Computed values

CuNiIn3 (space group No. 156) | r²SCAN+rVV10 | formation enthalpy: -0.1 eV per atom
MgPbSn4Se5S (space group No. 6) | DFT-PBEsol | formation enthalpy: -0.6 eV per atom
BeZnSi2As4 (space group No. 82) | hybrid DFT (HSE06) | formation enthalpy: -0.3 eV per atom
Al4BNP4 (space group No. 160) | DFT-PBEsol | formation enthalpy: -0.4 eV per atom
VWN (space group No. 157) | DFT (LDA) (remark: doubtful: it includes the strain energy of another functional's geometry) | formation enthalpy: -0.8 eV per atom
Ga2Si2S3O3 (space group No. 1) | DFT (r2SCAN) | formation enthalpy: -1.4 eV per atom
Cu2CdSnTe3S (space group No. 8) | DFT (r2SCAN) | formation enthalpy: -0.3 eV per atom
rhombohedral vanadium sesquioxide | DFT-PBEsol (remark: doubtful) | formation enthalpy: -2.4 eV per atom [experiment: formation enthalpy -1230 kJ/mol (298 K)]
ordered Ga0.375Al0.625As (space group No. 160) | DFT (r2SCAN) | formation enthalpy: -0.6 eV per atom
ordered Mg0.25Zn0.75S (space group No. 115) | SevenNet-l3i5 (machine-learned potential) | formation enthalpy: -1.0 eV per atom
ordered CdS0.25Se0.75 (space group No. 166) | DFT-PBEsol | formation enthalpy: -0.5 eV per atom
Sr4P2BrI (space group No. 166) | r²SCAN+SOC | formation enthalpy: -1.8 eV per atom
YAlCO (space group No. 186) | MS-B86bl | formation enthalpy: -1.7 eV per atom
pentalithium gallate (space group No. 10) | DFT (LDA) (remark: doubtful: it includes the strain energy of another functional's geometry) | formation enthalpy: -2.1 eV per atom
CuSn5 (space group No. 65) | DFT-PBEsol | formation enthalpy: 0.1 eV per atom
Cu4Ta3NbO12 (space group No. 5) | MACE-MPA-0 (machine-learned potential) | formation enthalpy: -2.2 eV per atom
Hf3V3C2N4 (space group No. 156) | DFT-PBEsol | formation enthalpy: -1.2 eV per atom
Ti3CoIr2Al6 (space group No. 65) | DFT (LDA) (remark: doubtful: it includes the strain energy of another functional's geometry) | formation enthalpy: -0.6 eV per atom
Cd3WN4 (space group No. 121) | PET-OMAD-S (machine-learned potential) | formation enthalpy: 0.0 eV per atom
NbRuMo2 (space group F-43m) | hybrid DFT (HSE06) | formation enthalpy: -0.1 eV per atom
In4TeSe2S (space group No. 8) | HSE06+D3(BJ) | formation enthalpy: -0.5 eV per atom
Lu2HfO5 (space group No. 63) | DFT (r2SCAN) | formation enthalpy: -3.8 eV per atom
ZrPtNi4 (space group F-43m) | DFT (LDA) | formation enthalpy: -0.5 eV per atom
HfNb2N (space group No. 129) | PET-MAD-S 1.6 (machine-learned potential) | formation enthalpy: -0.9 eV per atom
PdCu6Zn (space group No. 123) | TPSS (remark: doubtful: it includes the strain energy of another functional's geometry) | formation enthalpy: -0.1 eV per atom
Cs2PbCl2At2 (space group No. 139) | DFT (r2SCAN) | formation enthalpy: -1.7 eV per atom
TiMo3 (space group Immm) | DFT (r2SCAN) | formation enthalpy: -0.1 eV per atom
LiAgNb2O6 (space group No. 146) | DFT (r2SCAN) | formation enthalpy: -2.4 eV per atom
W4Ag (space group I4/mmm) | MACE-MPA-0 (machine-learned potential) | formation enthalpy: 0.4 eV per atom
Ti3Pt (space group P63/mmc) | TM (remark: doubtful: it includes the strain energy of another functional's geometry) | formation enthalpy: -0.5 eV per atom
Cu8SeO3 (space group No. 216) | hybrid DFT (HSE06) | formation enthalpy: -0.3 eV per atom
Bi2Ir (space group No. 225) | PET-OMAD-S (machine-learned potential) | formation enthalpy: 0.0 eV per atom